Formula	Symmetry	Functional	Remark	Result
Au<sub>3</sub>In<sub>3</sub>S<sub>3</sub>TeSe<sub>2</sub>	Cm	DFT (PBEsol)	-	mean distance from Te to its 4 nearest neighbours 2.645 Å; mean distance from Se to its 4 nearest neighbours 2.505 Å
Li<sub>2</sub>Cd<sub>2</sub>In<sub>2</sub>Te<sub>5</sub>Se	P1	HSE06 hybrid DFT	-	mean distance from Te to its 4 nearest neighbours 2.816 Å
Cd<sub>2</sub>Zn<sub>2</sub>TeS<sub>3</sub>	Cm	DFT (PBEsol)	-	mean distance from Te to its 4 nearest neighbours 2.662 Å; mean distance from S to its 4 nearest neighbours 2.455 Å
Be<sub>2</sub>Mg<sub>4</sub>Te<sub>3</sub>Se<sub>2</sub>S	Cm	HSE06 hybrid DFT	-	mean distance from Te to its 4 nearest neighbours 2.657 Å; mean distance from S to its 4 nearest neighbours 2.379 Å
Rb<sub>2</sub>Cu<sub>2</sub>Mn<sub>2</sub>Te<sub>3</sub>S	C2	HSE06 hybrid DFT	not the ground state	mean distance from Te to its 4 nearest neighbours 2.740 Å; mean distance from S to its 4 nearest neighbours 2.452 Å
MgZnTe<sub>2</sub>	Pm	HSE06 hybrid DFT	-	mean distance from Te to its 4 nearest neighbours 2.731 Å
Ag<sub>2</sub>HgSiOTe<sub>3</sub>	Cm	HSE06 hybrid DFT	-	mean distance from Te to its 4 nearest neighbours 2.743 Å
triclinic Al2Cu2S2SeTe	P1	r2SCAN meta-GGA	-	mean distance from Te to its 4 nearest neighbours 2.564 Å
monoclinic BeAg2SiTe2Se2	C2, #5	HSE06 hybrid DFT	-	mean distance from Te to its 4 nearest neighbours 2.619 Å; mean distance from Se to its 4 nearest neighbours 2.504 Å
triclinic In3S2SeTe	P-1	r2SCAN meta-GGA	-	mean distance from Te to its 4 nearest neighbours 2.929 Å
Mg<sub>3</sub>S<sub>2</sub>Te	Cm	HSE06 hybrid DFT	-	mean distance from Te to its 4 nearest neighbours 2.730 Å
Sc<sub>4</sub>Te<sub>3</sub>Se<sub>3</sub>	C2	HSE06 hybrid DFT	-	mean distance from Te to its 4 nearest neighbours 2.880 Å; mean distance from Se to its 4 nearest neighbours 2.763 Å
Rb<sub>2</sub>Li<sub>2</sub>Zn<sub>2</sub>Te<sub>3</sub>S	C2	HSE06 hybrid DFT	-	mean distance from Te to its 4 nearest neighbours 2.730 Å; mean distance from S to its 4 nearest neighbours 2.416 Å
CsKNa<sub>2</sub>TeSe	Pm	HSE06 hybrid DFT	-	mean distance from Te to its 4 nearest neighbours 3.122 Å; mean distance from Se to its 4 nearest neighbours 2.985 Å
monoclinic Ag2In2SSe2Te	C2	HSE06 hybrid DFT	-	mean distance from Te to its 4 nearest neighbours 2.790 Å; mean distance from Se to its 4 nearest neighbours 2.655 Å
Mg<sub>4</sub>Zn<sub>4</sub>TeSe<sub>7</sub>	Pm	HSE06 hybrid DFT	-	mean distance from Te to its 4 nearest neighbours 2.678 Å; mean distance from Se to its 4 nearest neighbours 2.530 Å
Be2Hg8Se6Te3S	C2	r2SCAN meta-GGA	-	mean distance from Te to its 4 nearest neighbours 2.702 Å; mean distance from S to its 4 nearest neighbours 2.583 Å
MgCdZn<sub>2</sub>TeSe<sub>3</sub>	Pm	HSE06 hybrid DFT	-	mean distance from Te to its 4 nearest neighbours 2.709 Å; mean distance from Se to its 4 nearest neighbours 2.562 Å
Hg<sub>8</sub>Zn<sub>4</sub>Se<sub>6</sub>TeS<sub>5</sub>	Cm	r2SCAN meta-GGA	-	mean distance from Te to its 4 nearest neighbours 2.781 Å; mean distance from S to its 4 nearest neighbours 2.542 Å
CdHgZn2TeSe3	Pm	DFT (PBEsol)	-	mean distance from Te to its 4 nearest neighbours 2.717 Å; mean distance from Se to its 4 nearest neighbours 2.560 Å
Mg<sub>6</sub>S<sub>4</sub>TeSe	P1	HSE06 hybrid DFT	-	mean distance from Te to its 4 nearest neighbours 2.728 Å
Sc<sub>4</sub>SbTe<sub>3</sub>S	Cm	r2SCAN meta-GGA	-	mean distance from Te to its 4 nearest neighbours 2.915 Å; mean distance from S to its 4 nearest neighbours 2.690 Å
Cd<sub>4</sub>Hg<sub>6</sub>Se<sub>4</sub>TeS<sub>5</sub>	Pm	DFT (PBEsol)	-	mean distance from Te to its 4 nearest neighbours 2.770 Å; mean distance from S to its 4 nearest neighbours 2.562 Å
CsKNa<sub>2</sub>Te<sub>2</sub>	P2<sub>1</sub>/m	HSE06 hybrid DFT	-	mean distance from Te to its 4 nearest neighbours 3.156 Å